{"formula": "molecular O2 interstitial defect in a-Ga2O3", "case": "at a void-edge site hosting molecular O2 (S = 1) at q = 0, neither O coordinated to a metal, EF = EC, O2 gas reference", "xc": "HSE", "remark": "a learned potential made the glass; not checked against measurements, and a related check on crystals missed; without dispersion; one site in one model", "formation energy (charge 0) [eV]": 0.55, "formation energy (charge -1) [eV]": -0.60, "formation energy (charge -2) [eV]": -1.71}
{"formula": "amorphous oxide with a metal composition of In:Ga:Zn = 2:3:1", "case": "Zn atom (bonded to 4 O; 2.80 Å from the defect) at interstitial H (charge +1; as a hydroxyl; nearest metals Ga at 2.4 Å, Ga at 2.7 Å, In at 2.7 Å, Zn at 2.8 Å and Ga at 2.9 Å)", "xc": "r²SCAN", "remark": "such values missed their lab check; a learned potential made the glass", "quadrupole coupling C_Q of ⁶⁷Zn [MHz]": -23.3, "field-gradient asymmetry η": 0.74}
{"formula": "interstitial F in the subsurface of Al/Sc-terminated Al3Sc(111)", "case": "most favorable subsurface site in the 2.15–4.3 Å depth range for the most weakly adsorbed atom at a coverage of 10.3 F atoms per nm² (9 per supercell), the rest left on the surface", "xc": "rev-vdW-DF2", "vibrational frequency of F in the fixed host (lowest of three modes) [cm⁻¹]": 259, "vibrational frequency of F in the fixed host (middle of three modes) [cm⁻¹]": 266, "vibrational frequency of F in the fixed host (highest of three modes) [cm⁻¹]": 277}
{"formula": "polar orthorhombic (Pca21) HfO2 with Ba on 6.25% of the cation sites and compensating vacancies on 3.12% of the O sites", "case": "(001) film at 0% biaxial strain, one quasi-random Hf30Ba2O62 cell, single domain, axis 1 the long one and 3 along the polarization as counted from fluorite", "xc": "DFT-LDA", "remark": "not checked against measurements", "piezoelectric constant e33 [C/m²]": -1.61, "piezoelectric constant e31 [C/m²]": -1.26, "piezoelectric constant e32 [C/m²]": -1.72, "piezoelectric constant e15 [C/m²]": -0.20, "piezoelectric constant e24 [C/m²]": 0.50}
{"formula": "amorphous In-Ga-Zn oxide (In:Ga:Zn = 1:3:6)", "case": "O atom (bonded to 1 Ga and 3 Zn; 2.94 Å from the defect) at an O vacancy holding one H (charge -1; as H on metal; the missing O was bonded to 1 Ga and 2 Zn; nearest metals Ga at 1.5 Å, Zn at 1.7 Å, Zn at 1.8 Å, Zn at 2.7 Å and Ga at 3.3 Å)", "xc": "r²SCAN", "remark": "such values missed their lab check; a learned potential made the glass; metals trap two of the electrons, and in HSE06 such forms are almost never as stable as charge +1", "quadrupole coupling C_Q of ¹⁷O [MHz]": -2.33, "field-gradient asymmetry η": 0.83}
{"formula": "clean molybdenum (110) surface", "case": "reaction MoO2(acac)2 → C10H13MoO6* + H* (by C-H scission; MoO2(acac)2 = bis(acetylacetonato)dioxomolybdenum) at a full inhibitor layer of acetic acid (bound by AcOH → C2H3O* + O* + ½ H2; 3.9 per nm²), less one molecule per cell,, supercell area of 1.54 nm²", "xc": "r2SCAN+rVV10", "remark": "not checked against measurements; no path to this product was searched", "reaction energy (from the separated reactants to the adsorbed products) [eV]": -3.34}
{"formula": "SiH3(NiPr2) adsorbed on Si(100)-(2×1), with one OH and one H on each dimer, and every OH on the same side of the row", "case": "coverage 0.85 per nm², intact", "xc": "r2SCAN+rVV10", "shortest hydrogen bond (O-H···N, from the surface's H to the acceptor) [Å]": 1.77, "largest change in Si-N bond length on adsorption [Å]": 0.032, "largest change in C-N bond length on adsorption [Å]": 0.023}
{"formula": "polar orthorhombic HfO2 (space group Pca2₁)", "case": "single-domain (001) epitaxial film at +2% in-plane biaxial strain, 1 ∥ long axis, 3 ∥ polarization defined relative to the fluorite phase", "xc": "GGA-PBEsol", "remark": "not checked against measurements", "piezoelectric constant e33 [C/m²]": -1.98, "piezoelectric constant e31 [C/m²]": -2.78, "piezoelectric constant e32 [C/m²]": -1.72, "piezoelectric constant e15 [C/m²]": -0.56, "piezoelectric constant e24 [C/m²]": 0.50}
{"formula": "amorphous oxide with a metal composition of In:Ga:Zn = 2:1:3", "case": "O atom (bonded to 1 In and 2 Zn; to 2 In and 2 Zn without the defect; 2.00 Å from the defect) at interstitial H (charge -1; as a hydroxyl; nearest metals In at 2.5 Å, Zn at 2.7 Å, In at 2.8 Å, In at 2.8 Å and In at 3.1 Å)", "xc": "LAK on r2SCAN geometries", "remark": "such values missed their lab check; a learned potential made the glass; it may ionize in a larger cell; metals trap two of the electrons, and in HSE06 such forms are almost never as stable as charge +1; includes a lasting rearrangement of the glass", "quadrupole coupling C_Q of ¹⁷O [MHz]": 4.10}
{"formula": "clean Si0.75Ge0.25(001)-(2×1) surface", "case": "reaction SiH4(g) → SiH3* + H* (dissociative adsorption) at the two atoms of one dimer (bare Si and bare Si), surface supercell of 2.41 nm²", "xc": "transition-state theory on rev-vdW-DF2//r2SCAN+rVV10", "remark": "r2SCAN+rVV10 missed its lab check on barriers; one random arrangement of the alloy", "log10 of the rate of crossing the barrier in s⁻¹ (from the gas at 1 Torr, per free site, 400 °C)": 2.4, "log10 of the rate of crossing the barrier in s⁻¹ (from the gas at 1 Torr, per free site, 600 °C)": 2.6, "log10 of the rate of crossing the barrier in s⁻¹ (from the gas at 1 Torr, per free site, 800 °C)": 2.7, "log10 of the rate of crossing the barrier in s⁻¹ (from the gas at 1 Torr, per free site, 1000 °C)": 2.8, "log10 of the rate constant of crossing the barrier in s⁻¹ (from the adsorbed state, 400 °C)": 9.6, "log10 of the rate constant of crossing the barrier in s⁻¹ (from the adsorbed state, 600 °C)": 10.1}
{"formula": "gaseous BiOCl", "case": "name: chlorooxobismuth", "xc": "PBE0-D3(BJ)//ωB97X-D3(BJ)", "remark": "not checked against measurements", "vertical ionization energy [eV]": 9.85, "adiabatic ionization energy [eV]": 9.44, "vertical electron affinity [eV]": 1.84, "adiabatic electron affinity [eV]": 2.11, "anion vertical detachment energy [eV]": 2.22}
{"formula": "isolated neutral Ti–Tc atom pair", "case": "lowest-lying state found, measured from the free-atom dissociation limit", "xc": "scalar-relativistic Hartree-Fock", "remark": "not checked against measurements", "interaction energy (0.25 Å apart) [eV]": 9798.4, "interaction energy (0.3 Å apart) [eV]": 6539.0, "interaction energy (0.35 Å apart) [eV]": 4379.9, "interaction energy (0.4 Å apart) [eV]": 3044.7, "interaction energy (0.45 Å apart) [eV]": 2191.3, "interaction energy (0.5 Å apart) [eV]": 1612.6}
{"formula": "gas-phase dissociative electron attachment e⁻ + SnMe3(SMe) → SnMe2(SMe)⁻ + CH3", "xc": "B2GP-PLYP-D3(BJ)//ωB97X-D3(BJ)", "remark": "not checked against measurements", "thermochemical threshold energy at 0 K [eV]": 0.79}
{"formula": "parallel bilayer of GaS on H-MoTe2 midway between AbA BccB and AbA CaaC stacking", "case": "atomic planes listed from the bottom, A/B/C for anions, layers strained to share one in-plane unit cell", "xc": "rev-vdW-DF2 in Quantum ESPRESSO on VASP's geometries", "remark": "not checked against measurements; sensitive to the choice of valence shells", "energy relative to AbA BccB stacking [meV per unit cell]": 19.90}
{"formula": "bixbyite In2O3", "case": "Ni_In defect, charge 0, spin 1/2, on the In site with 6 O at a mean 2.18 Å, about Ci symmetry, nucleus: Ni with 6 O at 1.96 to 2.18 Å, part of the defect and with the most spin", "xc": "PBEsol on HSE06 geometries", "remark": "transition-metal guests' couplings missed their lab check; the orbital term is left out, and may be large", "axial ⁶¹Ni hyperfine coupling b (A∥ = a + 2b) [MHz]": -61.9}
{"formula": "amorphous gallium zinc oxide with an atomic Ga:Zn ratio of 2:1", "case": "O atom (bonded to 2 Ga and 1 Zn; 3.99 Å from the defect) at interstitial H (charge -1; as a hydroxyl; nearest metals Ga at 2.4 Å, Ga at 2.4 Å, Ga at 2.5 Å, Ga at 2.5 Å and Ga at 2.6 Å)", "xc": "LAK on r2SCAN geometries", "remark": "such values missed their lab check; a learned potential made the glass; metals trap two of the electrons, and in HSE06 such forms are almost never as stable as charge +1", "quadrupole coupling C_Q of ¹⁷O [MHz]": 4.69}
{"formula": "gas-phase reaction MoO2Br2 + C6H5OH → MoO2(OC6H5)Br + HBr", "case": "second reactant: a molecular model of a phenolic hydroxyl; surface modeled: an oxidised carbon mask, or a resist", "xc": "ωB97X-D3(BJ)", "reaction entropy at 298 K and 1 bar [J/(mol K)]": -18.3, "zero-point contribution to the reaction enthalpy [kJ/mol]": -12.8}
{"formula": "the aqueous cleavage of the Si-Sn bond of SiH2(OH)-SnH3 (a cluster model of SiGeSn) by OH⁻", "case": "3 further explicit waters, etchant at 1 mol/L, an alternative to the lowest path found, direct path with no adduct", "xc": "LC-ωPBE-D3(BJ)/SMD//B3LYP-D4", "remark": "this method missed its lab check", "Gibbs energy barrier at 25 °C (largest rise from the reactants or any minimum reached first) [kJ/mol]": 72.6}
{"formula": "Ru(0001), with a quarter layer of O in hcp hollows (2×2)", "case": "reaction H2 → H* + H* (with one H going to the surface's O), 1.01 nm² cell", "xc": "rev-vdW-DF2//r2SCAN+rVV10", "remark": "r2SCAN+rVV10 missed its lab check on barriers", "activation barrier (from the adsorbed state) [eV]": 1.19, "transition-state energy (relative to the separated reactants) [eV]": 0.65}
{"formula": "NH2-terminated α-cristobalite SiO2(101) (4.9 NH2/nm²)", "case": "band of the scissor of NH2 bonded to Si (3 modes per cell) at the reacting site before the step N-H* + Hf(NEtMe)4 → N-Hf(NEtMe)3* + HNEtMe, simulation cell of 1.6 nm²", "xc": "rev-vdW-DF2", "remark": "not checked against measurements; one of several forms of this termination", "infrared intensity (per cell, field normal to the surface) [km/mol]": 75}
{"formula": "surface reaction cyclo[CH(SiCl3)CHCHCHCH](ads) → cyclo[CH(SiCl2)CHCHCHCH](ads) + Cl(ads) on NiSi(111) with mixed Ni/Si termination", "xc": "harmonic transition-state theory on rev-vdW-DF2", "remark": "this method missed its lab check on barriers", "log10 of the forward rate constant in s⁻¹ (200 °C)": 1.7, "log10 of the forward rate constant in s⁻¹ (300 °C)": 3.7, "log10 of the forward rate constant in s⁻¹ (400 °C)": 5.1, "log10 of the backward rate constant in s⁻¹ (300 °C, per site at unit coverages)": -6.7, "log10 of the reaction probability per collision from the gas (300 °C)": -0.1}
{"formula": "the reaction SiBr2CH3* → SiBrCH3* + Br* on Si-terminated TaSi2(10-12)", "xc": "rev-vdW-DF2", "Si-Br distance in the transition state (breaking bond) [Å]": 2.79, "magnitude of the transition state's imaginary frequency (rigid slab) [cm-1]": 8, "net Bader charge on the adsorbate in the transition state [e]": -0.52, "zero-point correction to the forward barrier [eV]": 0.00}
{"formula": "amorphous oxide with a metal composition of In:Ga:Zn = 4:2:3", "case": "In atom (neighbours O at 2.07, 2.08, 2.11 and 2.21 Å; nearest metal In at 2.99 Å; 2.19 Å from the defect) at an O vacancy holding one H (charge 0; as H on metal; the missing O was bonded to 2 In and 1 Zn; nearest metals In at 1.8 Å, Zn at 2.0 Å, In at 2.2 Å, In at 3.5 Å and Ga at 3.5 Å)", "xc": "LAK on r2SCAN geometries", "remark": "a learned potential made the glass; it may ionize in a larger cell; this form is never the stable one in HSE06", "net s spin on the atom (in its PAW sphere) [electrons]": 0.044, "net p spin on the atom (in its PAW sphere) [electrons]": 0.040, "net d spin on the atom (in its PAW sphere) [electrons]": 0.006}
{"formula": "the aqueous reaction Si(CH3)3(OSiH3) + H3PO4 → Si(CH3)3(OP(O)(OH)2) + SiH3(OH)", "case": "undissociated molecules at 1 mol/L in pure water, no explicit solvent", "xc": "r2SCAN-D4/SMD//B3LYP-D4", "remark": "checked against only a few measurements", "Gibbs energy of reaction at 25 °C [kJ/mol]": -0.6}